1. Li3Ga in Fm-3m: GGA-PBE near-Fermi-level density of states (DOS, window half-width ≈ 0.2 eV) 0.398 states/eV per atom, avg. Fermi velocity vF 8.162 10⁵ m/s